Simulation summary

Crystal & Symmetry & Theory & Remark & Result \\
\hline
triclinic AlHgBr4 & P-1, triclinic & HSE06 hybrid DFT & - & calculated band gap Eg 3.33 eV \\
tetragonal ordered Ta0.25Nb0.75Mn & P4/mmm, tetragonal & r2SCAN meta-GGA & - & imaginary part of the interband dielectric function at 0.5 eV 4.4; imaginary part of the interband dielectric function at 0.75 eV 2.7; imaginary part of the interband dielectric function at 1 eV 13; imaginary part of the interband dielectric function at 1.25 eV 24; imaginary part of the interband dielectric function at 1.5 eV 34; imaginary part of the interband dielectric function at 2 eV 45 \\
tetragonal CuScAs2 & P4/nmm, tetragonal & r2SCAN meta-GGA & - & wavelength of the reflectance dip 520 nm; reflectivity at the dip 48 % \\
tetragonal Fe4ScGe2 & P4_2/mnm, tetragonal & r2SCAN meta-GGA & - & E_form -0.23 eV per atom \\
tetragonal IrRu3Sc4 & I4/mmm, tetragonal & r2SCAN meta-GGA & metallic, and in good metals electrons carry most of the heat & Pugh's ratio B/G 2.38; speed of sound (longitudinal) 5.38 km s⁻¹; shear wave velocity 2.79 km s⁻¹; average sound velocity 3.12 km s⁻¹; θD 367 K; glass limit of κ_lat 0.95 W/mK \\
tetragonal Zn4Pt5Rh & P4/mmm, tetragonal & r2SCAN meta-GGA & - & elastic modulus c11 348 GPa; elastic modulus c12 111 GPa; elastic modulus c13 174 GPa; elastic modulus c33 260 GPa; elastic modulus c44 91.1 GPa; elastic modulus c66 62.3 GPa \\
CrPt2Sn4 & R-3m & r2SCAN meta-GGA & - & ωp 5.14 eV; root mean square (RMS) electron velocity on the Fermi surface 7.99 ×10⁵ m/s; product of electrical resistivity ρ and carrier mean free path λ 15.4 ×10⁻¹⁶ Ω m²; min. plasma freq. 3.74 eV; ωp,max 5.71 eV; ρλ along the most favorable axis 12.8 ×10⁻¹⁶ Ω m² \\
orthorhombic ordered Na0.5Li0.5PuSe2 & Cmcm, orthorhombic & r²SCAN+rVV10 & - & shortest Li–Se distance 2.49 Å; shortest Pu–Se distance 2.90 Å; shortest Na–Se distance 3.07 Å \\